Pd4Na7As (P3m1) by r2SCAN => density 3.68 g/cm³, energy above competing phases 75 meV/atom, cohesive energy 2.43 eV/atom, states at Fermi level 0.51 per eV per atom
C14 Zn2Mg by LDA => density 5.66 g/cm³, states at Fermi level 0.23 per eV per atom; vs expt.: Zn2Mg (η', distorted Ni2In (B8_2) type, P21/m): density 4.34 g/cm³ (density from lattice constants, precipitate in Al-Zn-Mg alloy, electron diffraction)
AuRbSe (Cmcm) by r²SCAN+rVV10 => density 6.40 g/cm³, cohesive energy 3.26 eV/atom
ZrIn2Br6 (R-3) by r²SCAN+rVV10 => density 4.64 g/cm³, energy above competing phases 6 meV/atom, cohesive energy 3.48 eV/atom
VO2F (Cc) by PBEsol => density 3.36 g/cm³
NaSc4Se5 (I4/m) by r²SCAN+rVV10 => density 4.80 g/cm³, energy above competing phases 25 meV/atom, cohesive energy 4.98 eV/atom, states at Fermi level 0.39 per eV per atom
TiCaOF4 (Pc) by r2SCAN => density 3.08 g/cm³, energy above competing phases 9 meV/atom, cohesive energy 5.73 eV/atom
Nb3AsTeI5 (Pm) by r²SCAN+rVV10 => density 5.46 g/cm³, energy above competing phases 95 meV/atom, cohesive energy 3.90 eV/atom
NaTiO(PO4) (P21/c) by r2SCAN => density 3.35 g/cm³, energy above competing phases -17 meV/atom, cohesive energy 5.73 eV/atom
BiRb2CsO4 (Pmn21) by r2SCAN => density 4.93 g/cm³, energy above competing phases 24 meV/atom, cohesive energy 3.35 eV/atom
Sb2Te3 (P-3m1) by r²SCAN+D4 => density 6.18 g/cm³, energy above competing phases -32 meV/atom; vs expt.: Sb2Te3 (rhombohedral, R-3m): density 6.5 g/cm³
TaS3 (P-1) by r²SCAN+rVV10 => density 6.06 g/cm³, energy above competing phases 75 meV/atom, cohesive energy 5.28 eV/atom; vs expt.: TaS3 (monoclinic, P21/m): density 6.2 g/cm³ (X-ray diffraction)
ordered Cd0.5Zn0.5Se (P-4m2) by r²SCAN+rVV10 => density 5.52 g/cm³, cohesive energy 2.87 eV/atom
BaCuScSeS2 (Cmcm) by r2SCAN => density 4.76 g/cm³, energy above competing phases 27 meV/atom, cohesive energy 4.88 eV/atom
CuAgTl2S2 (Pccm) by r2SCAN => density 7.87 g/cm³, cohesive energy 3.10 eV/atom
NaPaKr2Cl6 (P-3m1) by r²SCAN+rVV10 => density 3.19 g/cm³, energy above competing phases 41 meV/atom, cohesive energy 3.32 eV/atom
CoCaGeH (P4/nmm) by r2SCAN => density 4.77 g/cm³, energy above competing phases 34 meV/atom, cohesive energy 3.73 eV/atom, states at Fermi level 0.27 per eV per atom
spinel Rh2CuSe4 by r2SCAN => density 7.11 g/cm³, energy above competing phases -40 meV/atom, cohesive energy 4.04 eV/atom, states at Fermi level 0.75 per eV per atom
GaHfPt2 (I4/mmm) by r2SCAN => density 16.01 g/cm³, cohesive energy 6.04 eV/atom, states at Fermi level 0.503 per eV per atom
BiAu (P63/mmc) by r2SCAN => density 13.14 g/cm³, energy above competing phases -9 meV/atom, cohesive energy 2.86 eV/atom, states at Fermi level 0.42 per eV per atom
CuAgI2 (F-43m) by r²SCAN+D4 => density 5.76 g/cm³, energy above competing phases 39 meV/atom
InCdPt (P4/nmm) by r2SCAN => density 10.70 g/cm³, cohesive energy 3.51 eV/atom, states at Fermi level 0.409 per eV per atom
Zn3Pd2Sr (P6/mmm) by r2SCAN => density 7.51 g/cm³, cohesive energy 2.96 eV/atom, states at Fermi level 0.42 per eV per atom
RaPb2Bi2Sb2 (R-3m) by r²SCAN+rVV10 => density 8.37 g/cm³, energy above competing phases 5 meV/atom, cohesive energy 3.03 eV/atom, states at Fermi level 0.03 per eV per atom
Th2TiOsIr2Al8 (Cmcm) by r2SCAN => density 8.86 g/cm³, cohesive energy 5.58 eV/atom, states at Fermi level 0.227 per eV per atom
RhTe2 (Pnnm) by r2SCAN => density 8.22 g/cm³, energy above competing phases 50 meV/atom, cohesive energy 3.75 eV/atom, states at Fermi level 0.75 per eV per atom; vs expt.: RhTe2 (pyrite, Pa-3): density 8.89 g/cm³ (polycrystal, X-ray density from lattice parameter)
Pt6CaKB2 (P6/mmm) by r2SCAN => density 13.61 g/cm³, energy above competing phases 20 meV/atom, cohesive energy 5.53 eV/atom, states at Fermi level 0.25 per eV per atom
NbOCl3·H2O (P21) by r2SCAN => density 2.44 g/cm³, cohesive energy 4.20 eV/atom
Au4La (I4/mmm) by r²SCAN+rVV10 => density 14.42 g/cm³, cohesive energy 4.50 eV/atom, states at Fermi level 0.304 per eV per atom
theta-Al2Cu by PBE => density 4.36 g/cm³, energy above competing phases 23 meV/atom, cohesive energy 3.63 eV/atom, states at Fermi level 0.35 per eV per atom; vs expt.: density 4.35 g/cm³
BaNbSbO6 (Pc) by r2SCAN => density 6.01 g/cm³, energy above competing phases 44 meV/atom, cohesive energy 5.67 eV/atom
PtCaSi (P213) by r²SCAN+rVV10 => density 6.91 g/cm³, energy above competing phases -30 meV/atom, cohesive energy 5.43 eV/atom, states at Fermi level 0.18 per eV per atom